First-principles data

Li8PtS6 (R-3, #148) by DFT-r2SCAN => formation energy from the elements -1.20 eV/atom
Ti3RuGa2Ge3 (P63/mcm, #193) by DFT-r2SCAN => atomic volume 15.6 Å^3/atom
NbGe5 (P-1) by DFT-r2SCAN => ρ_calc 6.18 g/cc, decomposition energy ΔEd (compound minus competing phases) 112 meV per atom, E_coh 4.36 eV/atom, DOS(EF) 0.16 per eV per atom
NbWCo2 (C2/m) by DFT-r2SCAN => magnetization M 0.00 μ_B/atom
Rb2FeAl3 (P4/nmm, #129) by DFT-r2SCAN => magnetization M 0.00 μ_B/atom
Tm4FeVO10 (P1) by r²SCAN+U => atomic volume 12.1 Å^3/atom
V2SiO5 (Fddd, #70) by r²SCAN+U => formation energy from the elements -2.75 eV/atom
Cs3AgI2 (P-3m1, #164), (01-14) facet by DFT-r2SCAN => surface energy per unit area 0.10 J/m2
MnCrO2 (I-42d, #122) by r²SCAN+U => ρ_calc 4.79 g/cc, decomposition energy ΔEd (compound minus competing phases) 343 meV per atom
Mg2CdBi2 (P21/m), start: HSE06 by G0W0 from HSE06 with spin-orbit coupling => G0W0 class margin 0.40 eV, signed inversion gap at the G0W0 level (negative when bands are inverted) -0.40 eV, lasting inversion energy from one-shot GW -0.40 eV
MgNi3CoMnO7 (C2/m, #12) by DFT-HSE06 => formation energy from the elements -1.70 eV/atom
La2FeTiAsN3 (P4/nmm, #129), double counting: fixed, bands: pbesol, kelvin: 600 by PBEsol+DMFT at 600 K with a fixed double counting => smaller of the magnetic-ion shares of the valence and conduction band edge states in DMFT, taken as 0 when no gap exists or a wide band sets it 0.00 %
SnSe3 (P2, #3) by r²SCAN+rVV10 => calculated lowest direct bandgap 0.28 eV
Mn3PtSb2 (I-42d, #122) by DFT-r2SCAN => formation energy from the elements -0.39 eV/atom
TaMoN (P4/nmm, #129) by r²SCAN+DMFT at 600 K, paramagnetic => effective mass enhancement from dynamical mean-field theory 1.00, largest instantaneous local magnetic moment along one axis from DMFT 1.69 μ_B, maximum single-axis long-lived local moment of the paramagnetic phase from DMFT 0.10 μ_B, energy gap from paramagnetic DMFT 0.0 eV
Mo3B (Cmcm, #63), (021) facet by DFT-r2SCAN => surface energy per unit area 2.92 J/m2
Zr3O (Cccm) by DFT-r2SCAN => calculated band gap Eg 0.00 eV
Si3B22C4 (P1, #1), (01-1) facet by DFT-r2SCAN (remark: may be polar) => surface energy per unit area 2.51 J/m2
Co7PtB (F-43m, #216) by DFT-r2SCAN => ρ_calc 10.51 g/cc, decomposition energy ΔEd (compound minus competing phases) 174 meV per atom, E_coh 4.94 eV/atom, DOS(EF) 0.61 per eV per atom
SrPbAs2 (I-42d, #122) by r²SCAN+rVV10 => calculated band gap Eg 0.06 eV
LiF (Fm-3m) by r²SCAN0 => calculated lowest direct bandgap 13.31 eV, ρ_calc 2.78 g/cc, decomposition energy ΔEd (compound minus competing phases) -782 meV per atom; vs measured: band gap = 13.7 eV (single crystal, optical absorption), density = 2.6 g/cm³ (single crystal, 293 K)
Ba2MnSi2O7Cl (P4bm, #100) by DFT-HSE06 => HSE06 Young's modulus 138 GPa, G-modulus 54.4 GPa, bulk modulus K at the HSE06 level 98 GPa, isotropic aggregate Poisson's ratio 0.266
TiCu4As2P2 (R-3m, #166) by r²SCAN+rVV10 => atomic volume 15.6 Å^3/atom
SrCu3 (R-3m, #166) by DFT-r2SCAN => atomic volume 19.8 Å^3/atom